| Crystal | Theory | Valence band offset (SrO relative to TaON) [eV] | Conduction band offset (SrO relative to TaON) [eV] |
|---|---|---|---|
| Fm-3m SrO(100) on P21/c TaON(100) | r²SCAN+rVV10 with HSE06 band edges | 1.42 | 3.11 |